| crystal | symmetry | theory | result |
|---|---|---|---|
| SnGa<sub>3</sub>Pt<sub>2</sub>Ca<sub>2</sub> | Cm, No. 8 | r2SCAN meta-GGA | mean atomic volume 19.9 Å^3/atom |
| Zn<sub>3</sub>Ni<sub>2</sub>Y<sub>4</sub> | P2/m, No. 10 | r2SCAN meta-GGA | energy width ΔE of the hyperbolic window 0.00 eV; avg. Im ε<sub>inter</sub> for λ from 800 to 2500 nm 38 |
| CuCaGe | Pnma, No. 62 | r2SCAN meta-GGA | imaginary part of the dielectric constant due to interband transitions at 0.5 eV 21; imaginary part of the dielectric constant due to interband transitions at 0.75 eV 24; imaginary part of the dielectric constant due to interband transitions at 1 eV 23; imaginary part of the dielectric constant due to interband transitions at 1.25 eV 15; imaginary part of the dielectric constant due to interband transitions at 1.5 eV 11; imaginary part of the dielectric constant due to interband transitions at 2 eV 15 |
| TiMn<sub>3</sub>Ca<sub>3</sub>SrO<sub>12</sub> | Amm2, No. 38 | HSE06 hybrid DFT | calculated energy gap 1.91 eV |
| CoPt6Cu | P4/mmm | r2SCAN meta-GGA | maximum spin moment within an atomic sphere 2.33 Bohr magnetons |
| RhLa<sub>4</sub>Ge<sub>3</sub> | Pmm2, No. 25 | r2SCAN meta-GGA | enthalpy of formation -0.87 eV per atom |
| Zn<sub>2</sub>Ba<sub>3</sub>Ge<sub>2</sub> | C2/m, No. 12 | r2SCAN meta-GGA | Ba 5d PDOS at E<sub>F</sub> (states/eV/Ba atom) 0.61; Zn 3d PDOS at E<sub>F</sub> (states/eV/Zn atom) 0.005; Ge 4s PDOS at E<sub>F</sub> (states/eV/Ge atom) 0.029; Ge 4p PDOS at E<sub>F</sub> (states/eV/Ge atom) 0.35 |
| ordered Cs<sub>0.25</sub>Rb<sub>0.75</sub>Cl | Pm-3m, No. 221 | r²SCAN+rVV10 | enthalpy of formation -2.27 eV per atom |
| C<sub>4</sub>H<sub>12</sub>F<sub>10</sub>N<sub>2</sub>Th<sub>2</sub> | P2<sub>1</sub>/c, No. 14 | r²SCAN+rVV10 | B/G ratio 2.10; longitudinal sound velocity 4.48 km s⁻¹; sound velocity v<sub>T</sub> (shear mode) 2.42 km s⁻¹; average speed of sound 2.70 km s⁻¹; Debye temperature 384 K; κ<sub>ph</sub>,min 1.2 W m-1 K-1 |
| TiTa | P21/m | r2SCAN meta-GGA | worst-axis resistivity scaling figure of merit ρ<sub>0</sub> × λ 16.9 ×10⁻¹⁶ Ω m²; current spin polarisation P 8 % |
| TiScN<sub>2</sub> | R-3m, No. 166 | r2SCAN meta-GGA | stiffness coefficient c<sub>11</sub> 507 GPa; stiffness coefficient c<sub>12</sub> 123 GPa; stiffness coefficient c<sub>13</sub> 129 GPa; stiffness coefficient c<sub>33</sub> 513 GPa; stiffness coefficient c<sub>44</sub> 195 GPa; stiffness coefficient c<sub>14</sub> 3.5 GPa |
| Tl2ReBr2Cl4 | I4/mmm | r²SCAN+rVV10 | AFM ordering temperature (T<sub>N</sub>) 26 K; molecular-field ordering temperature 48 K; asymptotic Curie temperature -118 K; magnon bandwidth 14 meV; max. magnon speed 11 km s⁻¹; smallest spin wave velocity 3.0 km s⁻¹ |
| WTaCa<sub>2</sub>O<sub>6</sub> | R3, No. 146 | r²SCAN+U | effective mass of holes in the a–b plane 2.2 m_0; hole effective mass along the c axis 37 m_0 |
| ordered Sr<sub>0.5</sub>Ca<sub>0.5</sub>Sn<sub>2</sub> | F-43m, No. 216 | r2SCAN meta-GGA | stiffness coefficient c<sub>11</sub> 70.1 GPa; stiffness coefficient c<sub>12</sub> 28.8 GPa; stiffness coefficient c<sub>44</sub> 26.7 GPa |
| TaZn | P4/mmm | r2SCAN meta-GGA | avg. Im ε<sub>inter</sub> for λ from 800 to 2500 nm 34 |
| Al<sub>2</sub>MgBa<sub>2</sub>Sb<sub>4</sub> | C2/m, No. 12 | r²SCAN+rVV10 shifted to the HSE06 gap | refractive index n (λ → ∞) 3.53; electronic contribution to the dielectric constant 12.5; index of refraction at 589 nm 3.97; optical birefringence (λ → ∞) 0.144; birefringence Δn at 589 nm 0.340; optical absorption edge at 1 μm⁻¹ (direct transitions only) 0.97 eV |
| Ga<sub>5</sub>PdLa | P4/mmm, No. 123 | r2SCAN meta-GGA | elastic shear modulus 42.9 GPa; modulus of elasticity 109 GPa; Poisson ratio 0.27; mass density 7.10 g/cm3; K 78.3 GPa; elastic anisotropy index Aᵁ 0.19 |
| Nb3MnIr4 | Pmma | r2SCAN meta-GGA | enthalpy of formation -0.54 eV per atom |
| SnPbCd<sub>2</sub>Cs<sub>4</sub> | Amm2, No. 38 | r2SCAN meta-GGA | mean Cs Bader volume 45.8 Å3; mean Cd Bader volume 41.4 Å3; mean Pb Bader volume 57.3 Å3; mean Sn Bader volume 56.1 Å3 |
| BiZr<sub>5</sub> | Cmmm, No. 65 | r2SCAN meta-GGA | avg. Bader charge (Zr) 0.30 e; avg. Bader charge (Bi) -1.50 e |
| C<sub>19</sub>H<sub>13</sub>Cl<sub>2</sub>NO<sub>2</sub>S | P-1, No. 2 | r²SCAN+rVV10 shifted to the HSE06 gap | optical absorption edge at 1 μm⁻¹ (direct transitions only) 3.94 eV; calculated absorption edge offset above E<sub>g</sub> 0.05 eV; optical absorption edge at 10 μm⁻¹ (direct transitions only) 4.76 eV; direct optical absorption coefficient α at λ = 589 nm 0.00 per μm; photovoltaic efficiency limit of a 0.5 μm film from direct optical transitions 0.0 % |
| In<sub>3</sub>Pd<sub>2</sub>NiMg<sub>3</sub> | P-62m, No. 189 | r2SCAN meta-GGA | worst-axis resistivity scaling figure of merit ρ<sub>0</sub> × λ 13.4 ×10⁻¹⁶ Ω m² |
| Y2CO | R-3m | r2SCAN meta-GGA | NN Y–C separation 2.46 Å; NN Y–O separation 2.51 Å |
| Ba<sub>3</sub>GeO<sub>5</sub> | R3m, No. 160 | r2SCAN meta-GGA | mean Ba Bader volume 26.0 Å3; mean Ge Bader volume 8.6 Å3; mean O Bader volume 17.7 Å3 |
| UZnCsS<sub>3</sub> | Cmcm, No. 63 | HSE06 hybrid DFT | calculated energy gap 0.96 eV |
| Ga<sub>2</sub>Ni<sub>9</sub>V | P4/mmm, No. 123 | r2SCAN meta-GGA | electronic DOS at the Fermi energy 0.53 per eV per atom |
| RhFeSr<sub>2</sub>O<sub>6</sub> | Fm-3m, No. 225 | r²SCAN+U | compression modulus 172 GPa |
| Cu<sub>2</sub>Ca<sub>3</sub>O<sub>4</sub>F<sub>2</sub> | I4/mmm, No. 139 | r2SCAN meta-GGA | electron mass m* in the basal (ab) plane 0.71 m_0 |
| NiNb<sub>3</sub>N | Cmcm, No. 63 | r2SCAN meta-GGA | NN Nb–N separation 2.16 Å; NN Nb–Ni separation 2.54 Å |
| ordered GeTe<sub>0.5</sub>Se<sub>0.5</sub> | R3m, No. 160 | r²SCAN+rVV10 | effective mass of holes in the a–b plane 0.32 m_0; hole effective mass along the c axis 0.70 m_0 |
| VUSe<sub>3</sub> | Pnma, No. 62 | r2SCAN meta-GGA | stiffness coefficient c<sub>44</sub> 21.7 GPa; stiffness coefficient c<sub>55</sub> 53.3 GPa; stiffness coefficient c<sub>66</sub> 48.8 GPa |
| Ga<sub>2</sub>Ba<sub>3</sub>Ge<sub>4</sub> | C2/m, No. 12 | HSE06 hybrid DFT | calculated energy gap 0.00 eV |